clean monoclinic HfO2(-111) surface, surface Hf atom (bonded to 6 O, and to S of the adsorbate; 1.1 Å below the adsorbate-free surface's top heavy atom) beside intact adsorbed H2S, θ = 0.76 nm⁻² | r2SCAN ΔSCF on r2SCAN+rVV10 geometries (remark: its lab check passed, but had no case like this; at best metastable, as a reacted form is lower; less sure for a transition metal in a compound) | Hf 4f7/2 chemical shift referenced to the substrate's own Hf 4f7/2 line: 0.23 eV | initial-state Hf 4f7/2 chemical shift referenced to the substrate signal: 0.20 eV | relaxation contribution to the Hf 4f7/2 chemical shift with respect to the substrate peak: 0.03 eV